Computed values

Within HSE06-D3(BJ)//r2SCAN+rVV10, the reaction N-H* + MoOF4 → N-MoOF3* + HF on a-Si3N4 with 4.3 NH2/nm² and 4.3 NH/nm² (1.16 nm² cell) (remark: r2SCAN+rVV10 missed its lab check on barriers; an electron probably moves on adsorption; its edge-sharing tetrahedra may be unusually reactive; one patch of a glass that a learned potential made; the slab has a lower form) is found to have an activation barrier (from the adsorbed state) of 0.76 eV.
The etch step (*O)3SiF + PF3(g) → (*O)2SiF2 + *OPF2 (PF3 breaking the Si-O back bond) on amorphous SiO2 with 4.1 OH per nm² (at the Si that starts bonded to F at 1.58, O at 1.60, O at 1.61 and O at 1.63 Å, whose 1.63 Å bond breaks, 1.45 nm² cell) was studied in HSE06-D3(BJ)//r2SCAN+rVV10 with a CCSD(T) cluster correction (remark: r2SCAN+rVV10 missed its lab check on barriers; one patch of a glass that a learned potential made; one site of one small amorphous model; the reference surface relaxed to a lower form; the surface is metastable, as it has a lower form), where its activation barrier (from the adsorbed state) equals 2.31 eV, its transition-state energy (relative to the separated reactants) equals 1.88 eV, its reverse barrier equals 3.18 eV and its overall barrier (largest rise from any state to a later one) equals 2.31 eV.
Within r2SCAN+rVV10, the etch step (*Si)SiF3 → *SiF + SiF2(g) (SiF2 leaving; once the site has reacted with 2 F2; Ge in place of one of the site's Si neighbours) on dimer-reconstructed Si(100)-(2×1) surface with each dimer atom capped by one F (1.18 nm² cell) (remark: this method missed its lab check on barriers) is found to have an activation barrier of 2.32 eV, a reverse barrier (from an intermediate) of 0.08 eV and an overall barrier (largest rise from any state to a later one, desorption included) of 2.70 eV.
The reaction GeH4 → GeH3* + H* on bare Si0.5Ge0.5(100), with buckled dimers (p(2×2)) (1.22 nm² cell) was studied in r2SCAN+rVV10 (remark: this method missed its lab check on barriers; a lower path may exist; one random arrangement of the alloy), where its activation barrier (from the adsorbed state) equals 0.45 eV and its transition-state energy (relative to the separated reactants) equals -0.04 eV.
The reaction O-H* + GeCl4 → O-GeCl3* + HCl on OH-terminated amorphous Al2O3 (7.2 OH nm⁻²) (1.11 nm² cell) was studied in r2SCAN+rVV10 (remark: this method missed its lab check on barriers; includes a surface proton's move; one patch of a glass that a learned potential made; the slab has a lower form), where its activation barrier (from the adsorbed state) equals 0.25 eV.
The reaction S-H* + Hf(NMe2)4 → S-Hf(NMe2)3* + HNMe2 (first ligand exchange) on Ge(100)-(2×1) with SH-Ge-Ge-H dimers, all oriented the same way along the row (1.28 nm² cell) was studied in RPBE//r2SCAN+rVV10 (remark: r2SCAN+rVV10 missed its lab check on barriers; a barrierless path may exist; the reference surface relaxed to a lower form), where its activation barrier (from the adsorbed state) equals 0.08 eV, its transition-state energy (relative to the separated reactants) equals 0.67 eV, its reverse barrier (from the adsorbed products) equals 0.48 eV and its overall barrier (largest rise from any state to a later one, desorption included) equals 0.67 eV.
Within rev-vdW-DF2//r2SCAN+rVV10, the reaction C3H9OSi* + H2O → C3H10OSi + OH* at a full inhibitor layer of (diethylamino)trimethylsilane (bound by SiMe3(NEt2) + H* → SiC3H9* + C4H11N; 2.5 per nm²) on amorphous HfO2 with 6.7 OH per nm² (1.19 nm² cell) (remark: r2SCAN+rVV10 missed its lab check on layers' densities and losses; one patch of a glass that a learned potential made) is found to have an activation barrier (from the adsorbed state) of 0.90 eV, a transition-state energy (relative to the separated reactants) of 0.12 eV, a reaction energy (from the separated reactants to the adsorbed products) of 0.07 eV, a reaction energy (from the separated reactants to the separated products) of 0.38 eV and a desorption energy of the gaseous product of 0.30 eV.
Within RPBE//r2SCAN+rVV10, the reaction Ge (adatom) + Al (top layer) → Ge (top layer) + Al (adatom) (an adatom's exchange into the top layer) on clean (10-10)-oriented AlN surface (1.23 nm² cell) (remark: not checked against measurements) is found to have an activation barrier of 2.27 eV and a reverse barrier of 1.05 eV.